Magnéli phase Ti5O9 | hybrid DFT (HSE06) | ΔH_f -3.2 eV per atom [experiment: formation enthalpy -4319.5 kJ/mol, or -3.1978 eV/atom (298 K)]
SrPd3Si (P4/nmm) | DFT (r2SCAN) | ΔH_f -0.7 eV per atom